Relaxed structures from a DFT study of the Si vacancy at the C core of the 90° Shockley partial in SiC (F-43m)

They can include metastable forms and reference structures, such as a clean host or a free molecule. Learned potentials proposed many of the starting structures, and made any amorphous part.

The defect in the dipole's cell (C288Si287, charge +1, net moment 1 μB), relaxed in r2SCAN:
575
Lattice="15.0888 -15.1411 0.0158 16.9147 15.1411 -0.0209 0 0 12.3218" pbc="T T T"
C 15.642 -5.363 0.005
C 20.921 -5.395 0.006
Si 22.693 -4.807 0.017
Si 6.599 -4.692 0.006
Si 17.427 -4.74 0.003
C 22.74 -2.929 0.017
C 27.825 -2.898 0.015
C 6.522 -2.802 0.002
C 12.196 -2.818 0
C 17.534 -2.849 0.003
Si 2.87 -2.197 0.008
Si 14.034 -2.194 0.004
C 2.61 -0.31 0.029
C 14.304 -0.31 0.009
Si 0.807 0.322 0.001
Si 16.105 0.324 0
Si 6.049 0.359 0.015
C 16.286 2.211 0.003
Si 18.088 2.839 0
Si 23.569 2.782 0.019
Si 12.825 2.902 0.002
C 18.159 4.729 0.003
C 23.557 4.709 0
C 12.866 4.77 0.007
Si 19.956 5.347 0.004
Si 14.629 5.381 0.004
Si 25.363 5.356 -0.011
C 9.337 7.242 -0.002
C 19.969 7.247 0.001
C 14.633 7.26 0.007
Si 11.098 7.859 0.022
Si 16.398 7.889 0
Si 21.757 7.889 0
C 16.357 9.777 -0.004
C 21.729 9.789 -0.008
Si 12.816 10.367 0.01
Si 18.124 10.408 -0.009
C 18.024 12.298 -0.017
Si 14.458 12.915 -0.016
Si 10.916 0.503 0.139
C 11.07 9.729 0.054
Si 24.479 -2.283 0.182
C 25.143 -0.458 0.516
Si 8.814 0.505 1.165
C 26.504 -0.464 1.298
C 9.409 -2.729 1.446
C 13.055 -12.929 1.536
Si 14.819 -12.293 1.544
C 14.74 -10.405 1.543
C 20.03 -10.372 1.529
Si 11.155 -9.772 1.541
Si 16.507 -9.775 1.544
C 11.141 -7.866 1.54
C 16.488 -7.889 1.544
C 21.773 -7.888 1.538
Si 18.256 -7.263 1.543
Si 12.937 -7.242 1.544
C 18.28 -5.384 1.544
C 7.549 -5.294 1.542
C 12.969 -5.344 1.545
Si 20.05 -4.784 1.544
Si 9.367 -4.655 1.504
Si 14.772 -4.726 1.546
C 20.121 -2.91 1.54
C 14.881 -2.833 1.549
Si 21.891 -2.344 1.541
Si 16.696 -2.207 1.542
Si 11.338 -2.147 1.526
C 22.1 -0.515 1.478
C 16.959 -0.32 1.538
Si 18.792 0.304 1.509
Si 30.166 0.319 1.508
C 3.26 2.226 1.53
C 13.651 2.224 1.543
C 18.979 2.19 1.534
C 8.45 2.318 1.465
Si 20.815 2.781 1.529
Si 26.329 2.801 1.516
Si 4.983 2.899 1.514
Si 10.201 2.948 1.525
Si 15.428 2.852 1.543
C 15.497 4.739 1.543
C 20.861 4.69 1.544
C 26.279 4.72 1.522
C 10.219 4.797 1.539
Si 6.696 5.395 1.507
Si 11.987 5.386 1.546
Si 17.276 5.368 1.541
C 22.671 7.249 1.542
C 17.29 7.258 1.54
Si 13.743 7.878 1.548
Si 19.071 7.888 1.538
C 19.038 9.784 1.533
Si 15.456 10.398 1.536
Si 20.819 10.43 1.531
C 15.359 12.285 1.523
Si 17.102 12.931 1.521
C 16.877 14.822 1.515
Si 23.542 -7.3 1.551
Si 7.547 -7.225 1.551
C 23.533 -5.449 1.561
Si 25.272 -4.823 1.626
C 3.82 -2.815 1.552
Si 26.935 -2.31 1.559
Si 5.607 -2.145 1.565
C 5.333 -0.258 1.611
C 11.76 -0.296 1.59
Si 3.478 0.341 1.561
Si 13.504 0.332 1.562
C 24.498 2.345 1.568
Si 22.666 5.324 1.553
C 11.983 7.253 1.559
C 13.704 9.758 1.55
C 25.227 -2.96 1.718
C 9.094 -0.276 2.893
Si 8.6 -2.102 3.019
C 29.256 -0.329 3.004
Si 21.426 0.232 2.992
Si 27.384 0.286 2.956
C 27.252 2.177 3.043
Si 7.579 2.944 3.014
C 7.58 4.799 3.042
C 15.714 -12.927 3.084
Si 17.465 -12.29 3.089
C 12.056 -10.415 3.081
C 17.394 -10.406 3.084
Si 13.84 -9.778 3.083
Si 19.149 -9.768 3.08
C 8.444 -7.879 3.088
C 13.824 -7.884 3.083
C 19.127 -7.897 3.083
Si 15.607 -7.258 3.084
Si 20.89 -7.289 3.082
Si 10.24 -7.223 3.078
C 15.642 -5.367 3.084
C 20.892 -5.431 3.088
C 10.257 -5.297 3.067
Si 22.656 -4.87 3.095
Si 12.081 -4.699 3.085
Si 17.425 -4.744 3.084
Si 6.651 -4.636 3.089
C 22.646 -3.041 3.093
C 17.531 -2.853 3.084
C 27.826 -2.889 3.1
C 12.165 -2.801 3.096
C 6.643 -2.669 3.088
Si 2.862 -2.199 3.085
Si 14.024 -2.188 3.091
Si 19.318 -2.245 3.077
C 19.604 -0.354 3.077
C 2.618 -0.309 3.083
C 14.304 -0.305 3.113
Si 0.819 0.323 3.065
Si 10.866 0.349 3.092
Si 16.112 0.324 3.089
C 21.702 2.105 3.101
C 11.017 2.24 3.06
C 16.292 2.212 3.08
C 5.823 2.349 3.066
Si 23.572 2.7 3.135
Si 18.093 2.838 3.074
Si 29.046 2.828 3.05
Si 12.79 2.858 3.077
C 12.846 4.74 3.084
C 18.164 4.731 3.077
C 23.562 4.659 3.107
Si 25.362 5.336 3.071
Si 9.341 5.398 3.074
Si 14.618 5.366 3.082
Si 19.962 5.35 3.077
C 14.625 7.249 3.085
C 9.334 7.253 3.084
C 19.979 7.257 3.075
Si 11.099 7.855 3.103
Si 16.394 7.883 3.079
Si 21.773 7.902 3.077
C 11.074 9.718 3.13
C 16.354 9.771 3.074
C 21.761 9.826 3.07
Si 12.816 10.366 3.094
Si 18.12 10.405 3.07
C 18.019 12.295 3.06
Si 14.452 12.922 3.052
Si 6.013 0.498 3.213
Si 24.303 -2.331 3.25
C 23.69 -0.666 4.178
Si 8.106 0.509 4.25
C 26.702 -0.373 4.539
C 8.439 2.319 4.549
C 13.039 -12.936 4.614
Si 14.812 -12.3 4.622
C 14.735 -10.41 4.624
C 20.029 -10.369 4.63
Si 11.153 -9.778 4.621
Si 16.504 -9.778 4.625
C 11.139 -7.872 4.617
C 16.485 -7.891 4.625
C 21.774 -7.887 4.623
Si 18.253 -7.266 4.623
Si 23.542 -7.292 4.641
Si 7.544 -7.23 4.628
Si 12.935 -7.247 4.621
C 12.97 -5.351 4.62
C 18.276 -5.386 4.627
C 23.531 -5.434 4.65
C 7.548 -5.301 4.627
Si 20.045 -4.794 4.628
Si 9.363 -4.66 4.619
Si 14.772 -4.73 4.624
C 20.105 -2.915 4.632
C 3.803 -2.834 4.619
C 14.884 -2.84 4.625
C 9.401 -2.733 4.617
Si 21.861 -2.415 4.621
Si 26.942 -2.264 4.63
Si 16.694 -2.207 4.624
Si 5.572 -2.146 4.625
C 22.321 -0.552 4.554
C 16.952 -0.322 4.621
Si 3.416 0.332 4.643
Si 13.439 0.343 4.648
Si 18.755 0.31 4.61
Si 30.149 0.313 4.562
C 3.253 2.226 4.619
C 13.639 2.225 4.622
C 18.962 2.197 4.615
Si 15.425 2.848 4.618
Si 20.786 2.804 4.616
Si 26.349 2.809 4.612
Si 4.979 2.904 4.618
Si 10.195 2.901 4.598
C 15.494 4.736 4.621
C 20.849 4.703 4.617
C 26.279 4.708 4.609
C 10.215 4.768 4.609
Si 22.655 5.328 4.63
Si 6.698 5.393 4.594
Si 11.981 5.375 4.626
Si 17.276 5.364 4.617
C 11.981 7.245 4.638
C 22.667 7.249 4.618
C 17.288 7.254 4.617
Si 13.743 7.871 4.626
Si 19.069 7.883 4.615
C 13.706 9.748 4.625
C 19.033 9.777 4.609
Si 15.456 10.398 4.613
Si 20.812 10.42 4.608
C 15.358 12.289 4.597
Si 17.103 12.931 4.597
C 16.881 14.824 4.577
Si 25.278 -4.817 4.682
C 25.244 -2.942 4.74
Si 11.295 -2.151 4.65
C 5.16 -0.284 4.68
C 11.579 -0.267 4.694
C 24.557 2.11 4.71
Si 25.01 0.281 5.058
C 7.824 -0.284 5.961
C 10.27 -5.326 6.147
Si 8.317 -2.137 6.091
C 19.618 -0.343 6.126
C 29.356 -0.338 6.118
Si 21.456 0.269 6.123
Si 27.573 0.264 6.08
C 21.683 2.153 6.145
C 5.874 2.253 6.143
Si 29.047 2.834 6.145
Si 7.589 2.93 6.101
C 7.579 4.787 6.128
Si 9.343 5.384 6.149
C 21.729 9.787 6.15
Si 18.123 10.408 6.149
C 18.023 12.297 6.141
Si 14.463 12.908 6.138
C 15.708 -12.928 6.165
Si 17.459 -12.288 6.169
C 12.054 -10.413 6.163
C 17.394 -10.401 6.166
Si 13.838 -9.777 6.165
Si 19.147 -9.75 6.162
C 8.442 -7.882 6.169
C 13.822 -7.883 6.164
C 19.133 -7.876 6.164
Si 15.606 -7.256 6.166
Si 20.902 -7.267 6.165
Si 10.241 -7.237 6.158
C 15.64 -5.365 6.167
C 20.918 -5.392 6.172
Si 22.689 -4.805 6.195
Si 6.598 -4.694 6.166
Si 12.088 -4.713 6.16
Si 17.424 -4.74 6.168
C 22.735 -2.914 6.2
C 27.83 -2.911 6.164
C 6.521 -2.804 6.163
C 12.194 -2.821 6.16
C 17.529 -2.849 6.168
Si 2.869 -2.197 6.167
Si 14.031 -2.196 6.164
Si 19.319 -2.23 6.17
C 2.61 -0.31 6.189
C 14.299 -0.312 6.164
Si 0.807 0.321 6.159
Si 16.098 0.323 6.154
Si 6.049 0.359 6.176
C 16.284 2.211 6.159
C 27.264 2.157 6.15
C 11.074 2.348 6.154
Si 18.084 2.841 6.155
Si 23.535 2.753 6.212
Si 12.825 2.902 6.161
C 18.157 4.73 6.159
C 23.552 4.673 6.173
C 12.866 4.77 6.167
Si 19.953 5.349 6.158
Si 25.353 5.333 6.154
Si 14.629 5.381 6.164
C 9.337 7.241 6.159
C 19.968 7.247 6.156
C 14.632 7.259 6.166
Si 11.097 7.857 6.179
Si 16.398 7.888 6.159
Si 21.756 7.885 6.157
C 11.069 9.73 6.205
C 16.357 9.776 6.154
Si 12.82 10.359 6.164
Si 10.917 0.502 6.298
Si 24.509 -2.317 6.351
C 25.083 -0.488 6.827
Si 8.815 0.504 7.326
C 26.602 -0.492 7.485
C 9.409 -2.73 7.607
C 8.451 2.318 7.626
C 13.052 -12.934 7.697
Si 14.817 -12.295 7.704
C 14.739 -10.406 7.704
C 20.031 -10.371 7.69
Si 11.134 -9.798 7.705
Si 16.507 -9.774 7.705
C 11.13 -7.883 7.702
C 16.489 -7.886 7.705
C 21.774 -7.887 7.7
Si 12.93 -7.251 7.705
Si 18.259 -7.257 7.705
Si 23.544 -7.301 7.714
Si 7.545 -7.226 7.711
C 23.539 -5.45 7.726
C 12.964 -5.35 7.707
C 18.287 -5.374 7.707
C 7.548 -5.295 7.702
Si 20.059 -4.763 7.712
Si 9.366 -4.657 7.665
Si 14.768 -4.729 7.708
C 20.14 -2.877 7.709
C 3.819 -2.814 7.711
C 14.875 -2.836 7.711
Si 21.909 -2.284 7.729
Si 26.964 -2.33 7.722
Si 16.687 -2.206 7.706
Si 5.606 -2.145 7.725
Si 11.337 -2.148 7.687
C 22.17 -0.392 7.675
C 16.932 -0.319 7.695
Si 3.477 0.341 7.721
Si 13.504 0.331 7.721
Si 18.746 0.31 7.678
Si 30.173 0.314 7.666
C 3.26 2.226 7.69
C 13.651 2.223 7.703
C 18.961 2.197 7.694
Si 26.272 2.738 7.7
Si 20.789 2.811 7.703
Si 4.983 2.899 7.675
Si 10.202 2.947 7.686
Si 15.429 2.852 7.704
C 15.497 4.739 7.704
C 20.848 4.709 7.7
C 26.245 4.672 7.688
C 10.22 4.796 7.699
Si 22.655 5.333 7.714
Si 6.697 5.396 7.669
Si 11.987 5.385 7.706
Si 17.276 5.368 7.701
C 11.983 7.252 7.717
C 17.289 7.259 7.7
C 22.667 7.253 7.699
Si 13.744 7.877 7.708
Si 19.07 7.889 7.696
C 13.705 9.755 7.709
C 19.037 9.785 7.692
Si 15.457 10.396 7.696
Si 20.818 10.43 7.689
C 15.361 12.283 7.682
Si 17.103 12.929 7.68
C 16.882 14.821 7.674
Si 25.285 -4.837 7.792
C 5.332 -0.259 7.772
C 11.76 -0.297 7.75
C 24.381 2.115 7.799
C 25.257 -2.991 7.885
Si 23.912 0.245 8.054
C 9.095 -0.275 9.054
Si 27.414 0.276 9.116
C 15.715 -12.927 9.243
Si 17.466 -12.289 9.249
C 12.054 -10.416 9.241
C 17.396 -10.405 9.244
Si 13.838 -9.778 9.243
Si 19.15 -9.765 9.24
C 8.443 -7.876 9.248
C 13.824 -7.884 9.243
C 19.131 -7.892 9.243
Si 15.607 -7.256 9.244
Si 20.893 -7.281 9.242
Si 10.238 -7.223 9.238
C 15.643 -5.366 9.245
C 20.9 -5.422 9.248
C 10.256 -5.297 9.228
Si 12.08 -4.7 9.246
Si 17.426 -4.739 9.246
Si 6.65 -4.633 9.248
C 17.529 -2.85 9.245
C 6.643 -2.667 9.248
Si 2.862 -2.2 9.246
Si 19.316 -2.229 9.246
Si 8.601 -2.101 9.18
C 2.618 -0.309 9.245
C 19.547 -0.339 9.228
C 29.278 -0.332 9.168
Si 0.818 0.322 9.228
Si 21.337 0.268 9.2
C 11.018 2.239 9.221
C 16.289 2.213 9.244
C 27.25 2.173 9.208
C 5.823 2.348 9.227
Si 18.089 2.841 9.241
Si 29.04 2.828 9.21
Si 7.579 2.944 9.174
Si 12.791 2.858 9.239
C 12.846 4.741 9.245
C 18.162 4.734 9.24
C 7.581 4.798 9.203
Si 25.355 5.341 9.235
Si 9.343 5.396 9.235
Si 14.618 5.366 9.244
Si 19.958 5.358 9.242
C 9.337 7.25 9.244
C 14.625 7.249 9.247
C 19.977 7.263 9.237
Si 16.394 7.883 9.241
Si 21.77 7.91 9.236
C 16.353 9.772 9.237
C 21.76 9.831 9.229
Si 18.12 10.405 9.232
C 18.018 12.295 9.223
Si 14.46 12.919 9.217
Si 22.664 -4.852 9.257
C 22.672 -3.022 9.256
C 27.84 -2.899 9.269
C 12.164 -2.802 9.257
Si 14.021 -2.188 9.254
C 14.299 -0.305 9.277
Si 10.868 0.349 9.253
Si 16.104 0.325 9.255
C 21.664 2.156 9.257
Si 23.534 2.779 9.322
C 23.547 4.694 9.272
Si 11.103 7.851 9.266
C 11.083 9.708 9.296
Si 12.821 10.362 9.259
Si 24.349 -2.341 9.436
Si 6.013 0.498 9.374
C 23.838 -0.505 9.9
Si 8.107 0.509 10.411
C 22.313 -0.51 10.574
C 26.73 -0.362 10.695
Si 30.148 0.314 10.73
C 8.44 2.319 10.71
C 16.88 14.824 10.744
C 13.044 -12.933 10.772
Si 14.815 -12.298 10.781
C 14.738 -10.408 10.783
C 20.03 -10.368 10.79
Si 11.158 -9.767 10.781
Si 16.507 -9.775 10.785
C 11.143 -7.863 10.777
C 16.488 -7.888 10.785
C 21.777 -7.886 10.782
Si 18.257 -7.26 10.783
Si 23.545 -7.291 10.798
Si 7.544 -7.221 10.788
Si 12.938 -7.242 10.782
C 18.283 -5.38 10.786
C 23.542 -5.436 10.805
C 7.548 -5.294 10.787
C 12.971 -5.347 10.781
Si 20.054 -4.776 10.786
Si 9.364 -4.657 10.78
Si 14.773 -4.728 10.785
C 20.128 -2.9 10.784
C 3.802 -2.833 10.78
C 14.884 -2.838 10.786
C 9.402 -2.73 10.778
Si 21.896 -2.34 10.776
Si 26.947 -2.259 10.794
Si 16.694 -2.206 10.786
Si 5.572 -2.145 10.786
Si 11.295 -2.15 10.812
C 5.16 -0.284 10.841
C 16.947 -0.32 10.79
Si 3.416 0.333 10.804
Si 13.44 0.343 10.813
Si 18.75 0.313 10.776
C 3.253 2.226 10.779
C 13.639 2.226 10.785
C 18.96 2.202 10.784
Si 15.426 2.849 10.783
Si 20.787 2.815 10.787
Si 26.351 2.833 10.773
Si 4.979 2.905 10.779
Si 10.195 2.901 10.759
C 15.494 4.737 10.785
C 20.847 4.716 10.786
C 26.287 4.729 10.768
C 10.216 4.768 10.771
Si 6.699 5.394 10.754
Si 11.982 5.374 10.789
Si 17.276 5.365 10.782
Si 22.649 5.357 10.793
C 11.982 7.243 10.802
C 17.288 7.255 10.781
C 22.664 7.269 10.78
Si 13.743 7.872 10.791
Si 19.069 7.884 10.779
C 13.707 9.749 10.793
C 19.034 9.778 10.772
Si 15.456 10.399 10.778
Si 20.812 10.421 10.77
C 15.359 12.29 10.765
Si 17.104 12.932 10.762
Si 25.291 -4.816 10.851
C 25.263 -2.955 10.915
C 11.58 -0.266 10.857
C 24.567 2.173 10.854
Si 24.986 0.317 11.081
C 7.825 -0.284 12.122
Si 21.571 0.244 12.215
Si 27.552 0.297 12.232
C 15.709 -12.927 12.326
Si 17.459 -12.288 12.329
C 12.065 -10.401 12.322
C 17.395 -10.401 12.326
Si 13.845 -9.771 12.324
Si 19.148 -9.749 12.322
C 8.447 -7.865 12.328
C 13.826 -7.877 12.324
C 19.134 -7.876 12.324
Si 15.609 -7.254 12.325
Si 20.903 -7.267 12.322
Si 10.246 -7.227 12.318
C 10.273 -5.319 12.307
Si 12.091 -4.708 12.321
Si 19.33 -2.232 12.316
Si 8.318 -2.136 12.252
C 19.653 -0.347 12.276
C 29.338 -0.331 12.29
C 21.723 2.143 12.302
C 27.286 2.187 12.301
C 5.874 2.254 12.303
C 11.073 2.348 12.315
Si 29.061 2.846 12.299
Si 7.588 2.931 12.262
C 7.579 4.787 12.288
Si 9.344 5.385 12.309
